When a Ga atom (bonded to 5 O; to 4 O without the defect; 2.40 Å from the defect) at interstitial H (charge +1; as a hydroxyl; nearest metals Ga at 2.4 Å, Ga at 2.7 Å, Zn at 2.7 Å, Ga at 2.8 Å and Ga at 3.2 Å) in amorphous InGaZnO4 is calculated with r2SCAN (remark: not checked against measurements; a learned potential made the glass; includes a lasting rearrangement of the glass; without the cell's charged background, about 0.2 eV higher per unit of positive charge; with the core hole its sign may differ), the initial-state Ga 1s core-level binding energy shift relative to the Ga average in the defect-free film is 0.07 eV and the initial-state Ga 1s core-level binding energy shift relative to the same atom in the defect-free structure is -0.01 eV.